Simulation summary

TlNiF6 (space group P-1) was studied in r2SCAN+U shifted to the HSE06 gap, where its long-wavelength index of refraction equals 1.74, its optical dielectric constant equals 3.04, its refractive index at 589 nm equals 1.80, its optical birefringence (λ → ∞) equals 0.139, its birefringence at 589 nm equals 0.162 and its Abbe no. equals 14.